Computed values

Task: estimate the rVV10 result for Zr3Ti2S10 (space group No. 12).
Answer: frequency of the lowest Γ-point optical mode (negative values denote imaginary frequencies) -62.06 cm⁻¹